DFT results

Formula & Symmetry & Theory & Remark & Result \\
\hline
monoclinic Be2Sn2AsP3 & C2 & r2SCAN & signs depend on the cell's orientation & r61 0.90 pm/V; r43 -0.85 pm/V; r41 -0.81 pm/V; r32 -0.72 pm/V; r12 0.69 pm/V; r52 -0.45 pm/V \\
wurtzite beryllium monosulfide & - & r2SCAN & signs depend on the cell's orientation & r33 0.46 pm/V; r13 -0.22 pm/V; r51 -0.15 pm/V \\
tetragonal CaZr(AsO4)2 & I-4m2 & r2SCAN & signs depend on the cell's orientation & r51 3.29 pm/V; r13 2.64 pm/V \\
triclinic GaSeS & P1 & r2SCAN and r2SCAN+rVV10 & signs depend on the cell's orientation & r52 1.61 pm/V; r33 -0.95 pm/V; r53 -0.77 pm/V; r61 -0.55 pm/V; r31 -0.20 pm/V; r41 0.12 pm/V \\
BaAu2GeS4 & I222 & r2SCAN and r2SCAN+rVV10 & signs depend on the cell's orientation & r41 -5.68 pm/V; r52 -2.31 pm/V; r63 -1.61 pm/V \\
trigonal W3MoSe4S4 & P3m1 & r2SCAN and r2SCAN+rVV10 & signs depend on the cell's orientation & r33 -0.13 pm/V; r22 0.09 pm/V; r51 -0.02 pm/V; r13 -0.01 pm/V \\
Ta3AsP6O24 & R3 & r2SCAN & signs depend on the cell's orientation & r33 -6.90 pm/V; r13 -3.96 pm/V; r51 -3.50 pm/V; r11 -2.58 pm/V; r41 2.08 pm/V; r22 -0.95 pm/V \\
tetragonal Mg2Cd3TeS4 & I-4m2 & r2SCAN and r2SCAN+rVV10 & signs depend on the cell's orientation & r13 1.92 pm/V; r51 1.71 pm/V \\
tetragonal InGe2NbO8 & I-4m2 & r2SCAN & signs depend on the cell's orientation & r51 -4.22 pm/V; r13 -0.81 pm/V \\
monoclinic Mg2Cd2Te3Se & C2 & r2SCAN and r2SCAN+rVV10 & signs depend on the cell's orientation & r61 2.86 pm/V; r32 -2.74 pm/V; r43 -2.69 pm/V; r12 2.53 pm/V; r41 -2.01 pm/V; r52 -1.78 pm/V \\
greenockite (cadmium monosulfide) & - & r2SCAN and r2SCAN+rVV10 & signs depend on the cell's orientation & r33 -3.05 pm/V; r13 1.62 pm/V; r51 1.52 pm/V \\
triclinic zirconium titanium oxide (ZrTi2O6) & P1 & r2SCAN & signs depend on the cell's orientation & r13 -0.76 pm/V; r61 -0.44 pm/V; r12 -0.43 pm/V; r51 -0.42 pm/V; r23 0.34 pm/V; r52 0.29 pm/V \\
monoclinic Ag2MgSiSe3S & Cm & r2SCAN & signs depend on the cell's orientation & r53 0.28 pm/V; r31 0.26 pm/V; r33 0.09 pm/V; r21 0.05 pm/V \\
orthorhombic cadmium beryllium selenide (CdBe2Se3) & Fdd2 & r2SCAN & signs depend on the cell's orientation & r13 1.26 pm/V; r23 -1.24 pm/V; r42 -1.07 pm/V; r51 0.89 pm/V; r33 -0.24 pm/V \\
triclinic copper aluminum selenide (CuAl3Se5) & P1 & r2SCAN & signs depend on the cell's orientation & r31 -1.12 pm/V; r21 1.08 pm/V; r53 -1.07 pm/V; r41 1.03 pm/V; r62 1.01 pm/V; r63 1.00 pm/V \\
Na4BeAlSi4O12Cl & I-4 & r2SCAN & signs depend on the cell's orientation & r63 -0.30 pm/V; r41 -0.28 pm/V; r13 -0.12 pm/V; r51 -0.02 pm/V \\
hexagonal dirubidium disulfide & P-62m & r2SCAN and r2SCAN+rVV10 & signs depend on the cell's orientation & r11 -0.35 pm/V \\
LaSnF7 & P21 & r2SCAN & signs depend on the cell's orientation & r32 -0.54 pm/V; r12 -0.50 pm/V; r43 -0.32 pm/V; r52 -0.29 pm/V; r61 -0.20 pm/V; r22 0.14 pm/V \\
MnP4 & Cc & r2SCAN & signs depend on the cell's orientation & r21 -0.20 pm/V; r62 -0.20 pm/V; r13 -0.13 pm/V; r51 -0.02 pm/V \\
cubic zinc monoxide & F-43m & r2SCAN & signs depend on the cell's orientation & r41 3.71 pm/V \\
monoclinic BiGa2Al(BO3)4 & C2 & r2SCAN & signs depend on the cell's orientation & r22 -1.42 pm/V; r61 0.86 pm/V; r12 0.79 pm/V; r43 0.74 pm/V; r41 -0.68 pm/V; r52 -0.61 pm/V \\
GeO2N & Pm & r2SCAN and r2SCAN+rVV10 & signs depend on the cell's orientation & r11 1.11 pm/V; r31 -0.93 pm/V; r33 0.59 pm/V; r62 -0.57 pm/V; r13 -0.34 pm/V; r21 -0.21 pm/V \\
monoclinic zinc aluminum sulfide (Zn2Al2S5) & P2_1 & r2SCAN & signs depend on the cell's orientation & r63 -0.01 pm/V; r52 0.00 pm/V \\
hexagonal strontium dodecaaluminate & P6_3mc & r2SCAN & signs depend on the cell's orientation & r33 1.23 pm/V; r51 -0.15 pm/V; r13 0.08 pm/V \\
GeSiO4 & I-4 & r2SCAN & signs depend on the cell's orientation & r63 -1.23 pm/V; r41 -1.13 pm/V; r51 0.99 pm/V; r13 0.78 pm/V \\
Pb4Zr3TiO12 & P1 & r2SCAN & signs depend on the cell's orientation & r22 15.1 pm/V; r61 11.8 pm/V; r33 -11.7 pm/V; r12 8.57 pm/V; r11 6.20 pm/V; r32 5.37 pm/V \\
Li2In2SiS6 & Cc & r2SCAN & signs depend on the cell's orientation & r23 -0.45 pm/V; r62 -0.37 pm/V; r13 -0.25 pm/V; r21 0.08 pm/V \\
orthorhombic CaTi2O2(PO4)2 & Fdd2 & r2SCAN & signs depend on the cell's orientation & r33 -17.4 pm/V; r51 -14.8 pm/V; r13 -9.28 pm/V; r23 -2.83 pm/V; r42 -0.26 pm/V \\
orthorhombic ZnGeN2 & Pna21 & r2SCAN & signs depend on the cell's orientation & r51 0.23 pm/V; r42 0.18 pm/V; r33 -0.13 pm/V; r23 -0.03 pm/V; r13 -0.02 pm/V \\
monoclinic gallium metaphosphate & Cc & r2SCAN & signs depend on the cell's orientation & r23 0.57 pm/V; r42 0.38 pm/V; r21 0.29 pm/V; r11 0.29 pm/V; r33 -0.11 pm/V; r51 -0.11 pm/V \\
Cu2Al2Te3Se & C2 & r2SCAN and r2SCAN+rVV10 & signs depend on the cell's orientation & r61 0.76 pm/V; r22 -0.61 pm/V \\
tetragonal calcium lanthanum aluminum oxide (CaLaAlO4) & I4mm & r2SCAN & signs depend on the cell's orientation & r33 -2.53 pm/V; r51 0.96 pm/V; r13 0.07 pm/V \\